Computed values

We ran r2SCAN on Ca2ZrMnBi4 (P-4m2) (remark: doubtful: it includes the strain energy of another functional's geometry) and found that its heat of formation is -0.50 eV/atom.
We ran rev-vdW-DF2 on 2H-chromium diselenide and found that its heat of formation is -0.49 eV/atom.
We ran PET-OMat-S (machine-learned potential) on MnFeP2 (Cm) and found that its heat of formation is -0.63 eV/atom.
When MnCrO4 (No. 65) is calculated with PBE, the heat of formation is -1.86 eV/atom.
When TiSTe (No. 186) is calculated with PBE+D3(BJ), the heat of formation is -0.97 eV/atom.
We ran PBE on CrHoAs (No. 62) and found that its heat of formation is -0.67 eV/atom.
We ran PBE+D3(BJ) on ReWSe4 (No. 187) and found that its heat of formation is -0.31 eV/atom.
When Si2CGe (No. 25) is calculated with LDA, the heat of formation is 0.39 eV/atom.